* Zn₂ZrTiO₆ (R3, No. 146): GGA-PBEsol elastic Debye temperature 543.4 K
* RbMgAuSe2 (Cmme): GGA-PBEsol elastic Debye temperature 126.8 K
* Ga₃BN₂P₂ (P4̄m2, No. 115): HSE06 elastic Debye temperature 635.9 K
* Ca₄GeSe₅ (I4, No. 79): GGA-PBEsol elastic Debye temperature 316.6 K
* RuNiCu (I4mm): GGA-PBEsol elastic Debye temperature 440.9 K
* BeZn₂S₂Se (I4̄m2, No. 119): SOGGA elastic Debye temperature 373.8 K
* RhGeO₄ (Cmmm, No. 65): HSE06 elastic Debye temperature 653.8 K
* Ba₂Sc₂O₅ (C2/m, No. 12): GGA-PBEsol elastic Debye temperature 388.0 K
* CaCdO2 (R-3m): GGA-PBEsol elastic Debye temperature 437.1 K
* Cs₂B₂ZrO₆ (R3̄m, No. 166): GGA-PBEsol (remark: doubtful: it relaxed to a cell whose proportions differ from the given one's by over 8%) elastic Debye temperature 353.3 K
* B4NP2As (Cm): MACE-MPA-0 (machine-learned potential) elastic Debye temperature 776.1 K
* ScAlWO6 (P-31c): GGA-PBEsol elastic Debye temperature 586.9 K
* YSc2N (R-3m): HSE06 elastic Debye temperature 330.0 K
* SrCaCu₂ (Fm3̄m, No. 225): GGA-PBEsol elastic Debye temperature 237.8 K
* Ca₂SiO₄ (Fddd, No. 70): GGA-PBEsol elastic Debye temperature 542.1 K
* Rb₄Pt₂S₂TeSe (Cm, No. 8): r²SCAN elastic Debye temperature 173.4 K